compound  case  theory  remark  result
aqueous-phase hydrolysis of the Zr-O linkage by H₃O⁺ in the Zr(OH)F₂-OZr(OH)₃ cluster representing ZrO₂  3 further explicit waters, etchant at 1 mol/L, hydrolysis  LC-ωPBE-D3(BJ)/SMD//B3LYP-D4  this method missed its lab check; the metal has fewer neighbors than in many solids, so may react far more easily than its film; the metal may hold too few waters; ωB97M-V's barriers on metals are below measured ones; forms with a further bridge, which can be much lower, were left out  Gibbs free energy barrier at 25 °C (largest rise from the reactants or any preceding minimum) 53.9 kJ/mol; log10 of the Eyring rate constant per bond (s⁻¹) at 25 °C and 1 M etchant 3.3
Ge-Ge scission by HF₂⁻(aq) (Ge model cluster: GeH₂(GeH₃)-GeH₃)  4 further explicit waters, etchant at 1 mol/L, direct path with no adduct  r²SCAN-D4/SMD//B3LYP-D4  this method missed its lab check; rough, as its top isn't a saddle; ωB97M-V's barriers for Ge and SiGe are far above those from measured etch rates  Gibbs free energy barrier at 25 °C (largest rise from the reactants or any preceding minimum) 144.1 kJ/mol; log10 of the Eyring rate constant per bond (s⁻¹) at 25 °C and 1 M etchant -12.4
water-induced splitting of the Si–N linkage of SiF₃-NHSiH₃ (a molecular model of silicon nitride) in aqueous media  2 further explicit waters, in pure water, an alternative to the lowest path found, associative path  ωB97M-V/SMD//B3LYP-D4  this method missed its lab check; rough, as a constrained structure stands in for a saddle; ωB97M-V's Si-N barriers are far below those from measured etch rates  Gibbs free energy barrier at 25 °C (largest rise from the reactants or any preceding minimum) 46.2 kJ/mol
the aqueous oxidation of the Ge-Si bond of Ge(OH)-Si at a corner of a ten-atom cage cut from silicon and capped with H, as on a (111) face, with Si elsewhere (a cluster model of SiGe) by peracetic acid  3 further explicit waters, etchant at 1 mol/L, multistep oxidation  ωB97M-V/SMD//B3LYP-D4  this method missed its lab check; ωB97M-V's barriers for Ge and SiGe are far above those from measured etch rates  Gibbs free energy barrier at 25 °C (largest rise from the reactants or any preceding minimum) 77.3 kJ/mol; log10 of the Eyring rate constant per bond (s⁻¹) at 25 °C and 1 M etchant -0.7; per-bond log_10(k_TST/L mol⁻¹ s⁻¹) at 25 °C in the dilute limit -0.7
the aqueous cleavage of the Si-H bond of Si(SiH3)3-H (a cluster model of silicon) by water  4 further explicit waters, in pure water, associative path  LC-ωPBE-D3(BJ)/SMD//B3LYP-D4  this method missed its lab check  Gibbs free energy barrier at 25 °C (largest rise from the reactants or any preceding minimum) 127.3 kJ/mol; log10(k_Eyring/s⁻¹) per bond at 25 °C in pure water -9.5
aqueous cleavage of the Si-O bond of Si(OH)2F-OH by F⁻ with NH4⁺  3 further explicit waters, etchant at 1 mol/L, its parts already together, an alternative to the lowest path found, associative path  ωB97M-V/C-PCM//B3LYP-D4  this method missed its lab check  Gibbs free energy barrier at 25 °C (largest rise from the reactants or any preceding minimum) 46.2 kJ/mol
the aqueous cleavage of the Hf-N bond of Hf(OH)3-NHHf(OH)3 (a cluster model of the oxidised surface of a nitride of Hf) by water  3 further explicit waters, in pure water, hydrolysis  PBE0-D3(BJ)/SMD//B3LYP-D4  this method missed its lab check; the metal has fewer neighbors than in many solids, so may react far more easily than its film; the metal may hold too few waters; ωB97M-V's barriers on metals are below measured ones; forms with a further bridge, which can be much lower, were left out  Gibbs free energy barrier at 25 °C (largest rise from the reactants or any preceding minimum) 61.7 kJ/mol; log10(k_Eyring/s⁻¹) per bond at 25 °C in pure water 2.0
Si-N cleavage reaction in silicon nitride wet etching by aqueous H₂PO₄⁻ (model cluster Si(NH₂)₂F-N(SiH₃)₂)  3 further explicit waters, etchant at 1 mol/L, associative path  PBE0-D3(BJ)/SMD//B3LYP-D4  this method missed its lab check; probably overstates the barrier, as another protonated group would leave first; ωB97M-V's Si-N barriers are far below those from measured etch rates  Gibbs free energy barrier at 25 °C (largest rise from the reactants or any preceding minimum) 50.4 kJ/mol; log10 of the Eyring rate constant per bond (s⁻¹) at 25 °C and 1 M etchant 4.0
the aqueous oxidation of the Si-Ge bond of SiH2-Ge on an edge of a ten-atom cage cut from silicon and capped with H, as on a (100) face, with Si elsewhere (a cluster model of SiGe) by HO2⁻  3 further explicit waters, etchant at 1 mol/L, multistep oxidation  LC-ωPBE-D3(BJ)/SMD//B3LYP-D4  this method missed its lab check; ωB97M-V's barriers for Ge and SiGe are far above those from measured etch rates  Gibbs free energy barrier at 25 °C (largest rise from the reactants or any preceding minimum) 82.4 kJ/mol; log10 of the Eyring rate constant per bond (s⁻¹) at 25 °C and 1 M etchant -1.6
the aqueous cleavage of the Si-H bond of SiH(GeH3)(OH)-H (a cluster model of SiGe) by OH⁻  3 further explicit waters, etchant at 1 mol/L, an alternative to the lowest path found, associative path  DLPNO-CCSD(T)/CBS//B3LYP-D4 plus ωB97M-V/SMD solvation  this method missed its lab check  Gibbs free energy barrier at 25 °C (largest rise from the reactants or any preceding minimum) 72.3 kJ/mol
aqueous cleavage of the Si-N bond of SiCl(OH)2-NHSiH3 (a cluster model of nitride with leftover Cl) by two HF  3 further explicit waters, etchant at 1 mol/L, its parts already together, associative path  PBE0-D3(BJ)/SMD//B3LYP-D4  this method missed its lab check; ωB97M-V's Si-N barriers are far below those from measured etch rates  Gibbs free energy barrier at 25 °C (largest rise from the reactants or any preceding minimum) 52.4 kJ/mol; log₁₀(k_TST/s⁻¹) per bond (25 °C, [preassociated etchant] = 1 M) 3.6
the aqueous cleavage of the Y-O bond of Y(OH)F(H2O)-OY(OH)2(H2O) (a cluster model of Y2O3) by HCl  3 further explicit waters, etchant at 1 mol/L, its parts already together, an alternative to the lowest path found, a path on which the metal first binds the new group  r²SCAN-D4/SMD//B3LYP-D4  this method missed its lab check; the metal has fewer neighbors than in many solids, so may react far more easily than its film; the metal may hold too few waters; ωB97M-V's barriers on metals are below measured ones; forms with a further bridge, which can be much lower, were left out  Gibbs free energy barrier at 25 °C (largest rise from the reactants or any preceding minimum) 53.6 kJ/mol
aqueous-phase H2O + SiH₃-SiH₃ step cleaving the Si-Si bond (cluster representation of silicon)  2 further explicit waters, in pure water, direct path with no adduct  ωB97M-V/SMD//B3LYP-D4  this method missed its lab check  Gibbs free energy barrier at 25 °C (largest rise from the reactants or any preceding minimum) 145.6 kJ/mol; log10(k_Eyring/s⁻¹) per bond at 25 °C in pure water -12.7
wet-etch step in which OH⁻ cleaves the Si-O bond of SiH(GeH₃)₂-OH, a cluster representing SiGe, in aqueous solution  3 further explicit waters, etchant at 1 mol/L, associative path  r²SCAN-D4/SMD//B3LYP-D4  this method missed its lab check  Gibbs free energy barrier at 25 °C (largest rise from the reactants or any preceding minimum) 56.9 kJ/mol; log10 of the Eyring rate constant per bond (s⁻¹) at 25 °C and 1 M etchant 2.8
Si-N cleavage reaction in silicon nitride wet etching by aqueous HF₂⁻ (model cluster Si(OH)₃-NH₂)  2 further explicit waters, etchant at 1 mol/L, associative path  r²SCAN-D4/SMD//B3LYP-D4  this method missed its lab check; ωB97M-V's Si-N barriers are far below those from measured etch rates  Gibbs free energy barrier at 25 °C (largest rise from the reactants or any preceding minimum) 30.5 kJ/mol; log10 of the Eyring rate constant per bond (s⁻¹) at 25 °C and 1 M etchant 7.5
aqueous oxidation of the Si-Sb bond of SiF3-SbH2 (a cluster model of antimony-doped silicon) by H2O2  3 further explicit waters, etchant at 1 mol/L, multistep oxidation  r²SCAN-D4/SMD//B3LYP-D4  this method missed its lab check  Gibbs free energy barrier at 25 °C (largest rise from the reactants or any preceding minimum) 29.0 kJ/mol; log10 of the Eyring rate constant per bond (s⁻¹) at 25 °C and 1 M etchant 7.7
HO₂⁻ cleavage of the Si–N bond in Si(NH₂)F₂–NHSiH₃ (Si3N4 cluster model) in aqueous solution, without O–O bond scission  3 further explicit waters, etchant at 1 mol/L, an alternative to the lowest path found, associative path  DLPNO-CCSD(T)/CBS//B3LYP-D4 plus ωB97M-V/SMD solvation  this method missed its lab check; ωB97M-V's Si-N barriers are far below those from measured etch rates  Gibbs free energy barrier at 25 °C (largest rise from the reactants or any preceding minimum) 48.7 kJ/mol
the aqueous oxidation of the Si-Sn bond of SiH3-SnH3 (a cluster model of SiGeSn) by H2O2  3 further explicit waters, etchant at 1 mol/L, an alternative to the lowest path found, one-step oxidation  LC-ωPBE-D3(BJ)/SMD//B3LYP-D4  this method missed its lab check  Gibbs free energy barrier at 25 °C (largest rise from the reactants or any preceding minimum) 127.0 kJ/mol
aqueous cleavage of the B-O bond of B(OH)F-OSi(OH)3 (a cluster model of borosilicate glass) by HO2⁻ (keeping its O-O bond)  3 further explicit waters, etchant at 1 mol/L, associative path  r²SCAN-D4/SMD//B3LYP-D4  this method missed its lab check  Gibbs free energy barrier at 25 °C (largest rise from the reactants or any preceding minimum) 77.8 kJ/mol; log10 of the Eyring rate constant per bond (s⁻¹) at 25 °C and 1 M etchant -0.8
the aqueous cleavage of the Si-Si bond of Si(SiH3)(OH)2-SiH3 (a cluster model of silicon) by water  no further explicit waters, etchant at 1 mol/L, direct path with no adduct  DLPNO-CCSD(T)/CBS//B3LYP-D4 plus ωB97M-V/SMD solvation  this method missed its lab check  Gibbs free energy barrier at 25 °C (largest rise from the reactants or any preceding minimum) 148.3 kJ/mol; log10(k_Eyring/s⁻¹) per bond at 25 °C in pure water -13.2
Ga-As bond oxidation in an aqueous medium with H₂O₂ as the oxidizing agent (GaAs represented by a Ga(OH)₂(H₂O)-AsH₂ cluster)  2 further explicit waters, etchant at 1 mol/L, a second alternative to the lowest path found, multistep oxidation  LC-ωPBE-D3(BJ)/SMD//B3LYP-D4  this method missed its lab check; the metal has fewer neighbors than in many solids, so may react far more easily than its film; the metal may hold too few waters; ωB97M-V's barriers on metals are below measured ones  Gibbs free energy barrier at 25 °C (largest rise from the reactants or any preceding minimum) 140.9 kJ/mol
the aqueous cleavage of the Si-C bond of Si(OH)3-CH3 (a cluster model of a low-k organosilicate) by acid hydrolysis with H3O⁺  6 further explicit waters, etchant at 1 mol/L, an alternative to the lowest path found, direct path with no adduct  PBE0-D3(BJ)/SMD//B3LYP-D4  this method missed its lab check; probably too high, as the hydronium must stay beside the bond  Gibbs free energy barrier at 25 °C (largest rise from the reactants or any preceding minimum) 172.5 kJ/mol
aqueous oxidation of the SiF-Si back bond at a corner site of an H-capped Si10 cluster modelling silicon (111), by H₂O₂ with HCl  3 further explicit waters, etchant at 1 mol/L, its parts already together, multistep oxidation  PBE0-D3(BJ)/SMD//B3LYP-D4  this method missed its lab check  Gibbs free energy barrier at 25 °C (largest rise from the reactants or any preceding minimum) 91.9 kJ/mol; log₁₀(k_TST/s⁻¹) per bond (25 °C, [preassociated etchant] = 1 M) -3.3
the aqueous oxidation of the Si-H bond of Si(OSiH3)(SiH3)2-H (a cluster model of silicon's native oxide) by H2O2 with HCl  3 further explicit waters, etchant at 1 mol/L, its parts already together, an alternative to the lowest path found, one-step oxidation  LC-ωPBE-D3(BJ)/SMD//B3LYP-D4  this method missed its lab check  Gibbs free energy barrier at 25 °C (largest rise from the reactants or any preceding minimum) 150.5 kJ/mol
the aqueous cleavage of the Si-N bond of Si(NH2)F2-N(SiH3)2 (a cluster model of silicon nitride) by OH⁻ with N(CH3)4⁺  3 further explicit waters, etchant at 1 mol/L, its parts already together, associative path  LC-ωPBE-D3(BJ)/SMD//B3LYP-D4  this method missed its lab check; ωB97M-V's Si-N barriers are far below those from measured etch rates  Gibbs free energy barrier at 25 °C (largest rise from the reactants or any preceding minimum) 65.2 kJ/mol; log₁₀(k_TST/s⁻¹) per bond (25 °C, [preassociated etchant] = 1 M) 1.4
aqueous oxidation of the Si-Si bond of Si(OH)-Si at a corner of a ten-atom cage cut from silicon and capped with H, as on a (111) face (a cluster model of silicon) by H2O2 with F⁻  3 further explicit waters, etchant at 1 mol/L, its parts already together, multistep oxidation  LC-ωPBE-D3(BJ)/SMD//B3LYP-D4  this method missed its lab check  Gibbs free energy barrier at 25 °C (largest rise from the reactants or any preceding minimum) 97.7 kJ/mol; log₁₀(k_TST/s⁻¹) per bond (25 °C, [preassociated etchant] = 1 M) -4.3
aqueous cleavage of the Ge-O bond of GeH2(GeH3)-OH (a cluster model of germanium) by acid hydrolysis with H3O⁺  3 further explicit waters, etchant at 1 mol/L, associative path  ωB97M-V/SMD//B3LYP-D4  this method missed its lab check; rough, as its top isn't a saddle  Gibbs free energy barrier at 25 °C (largest rise from the reactants or any preceding minimum) 28.1 kJ/mol; log10 of the Eyring rate constant per bond (s⁻¹) at 25 °C and 1 M etchant 7.9; per-bond log_10(k_TST/L mol⁻¹ s⁻¹) at 25 °C in the dilute limit 7.9
wet-etch reaction in which liquid water breaks the Ge-Ge bond of germanium modeled as a GeH₂(GeH₃)-GeH₃ cluster  no further explicit waters, etchant at 1 mol/L, direct path with no adduct  DLPNO-CCSD(T)/CBS//B3LYP-D4 plus ωB97M-V/SMD solvation  this method missed its lab check; ωB97M-V's barriers for Ge and SiGe are far above those from measured etch rates  Gibbs free energy barrier at 25 °C (largest rise from the reactants or any preceding minimum) 211.8 kJ/mol; log10(k_Eyring/s⁻¹) per bond at 25 °C in pure water -24.3
reaction of GaF₂(H₂O)–OGa(OH)₂(H₂O) (model compound for Ga₂O₃) with HF and the H₃O⁺ ion that cleaves the Ga–O linkage in water  3 further explicit waters, etchant at 1 mol/L, its parts already together, a path on which the metal first binds the new group  ωB97M-V/C-PCM//B3LYP-D4  this method missed its lab check; the metal has fewer neighbors than in many solids, so may react far more easily than its film; the metal may hold too few waters; ωB97M-V's barriers on metals are below measured ones; forms with a further bridge, which can be much lower, were left out  Gibbs free energy barrier at 25 °C (largest rise from the reactants or any preceding minimum) 63.0 kJ/mol; log₁₀(k_TST/s⁻¹) per bond (25 °C, [preassociated etchant] = 1 M) 1.8
Zn-S bond oxidation in an aqueous medium with Br₂ as the oxidizing agent (ZnS represented by a Zn(OH)(H₂O)₂-SH cluster)  3 further explicit waters, etchant at 1 mol/L, multistep oxidation  r²SCAN-D4/SMD//B3LYP-D4  this method missed its lab check; the metal has fewer neighbors than in many solids, so may react far more easily than its film; the metal may hold too few waters; ωB97M-V's barriers on metals are below measured ones  Gibbs free energy barrier at 25 °C (largest rise from the reactants or any preceding minimum) 51.0 kJ/mol; log10 of the Eyring rate constant per bond (s⁻¹) at 25 °C and 1 M etchant 3.9
breaking of the silicon-silicon bond in SiF₃-SiH₂OH (a molecular model of silicon) by the F⁻ ion in water  3 further explicit waters, etchant at 1 mol/L, associative path  LC-ωPBE-D3(BJ)/SMD//B3LYP-D4  this method missed its lab check  Gibbs free energy barrier at 25 °C (largest rise from the reactants or any preceding minimum) 100.5 kJ/mol; log10 of the Eyring rate constant per bond (s⁻¹) at 25 °C and 1 M etchant -4.8
aqueous-phase Si–Si bond scission by water (aided by NH₃) in the Si(SiH₃)₃-SiH₃ cluster model of Si  3 further explicit waters, etchant at 1 mol/L, an alternative to the lowest path found, associative path  ωB97M-V/SMD//B3LYP-D4  this method missed its lab check  Gibbs free energy barrier at 25 °C (largest rise from the reactants or any preceding minimum) 113.1 kJ/mol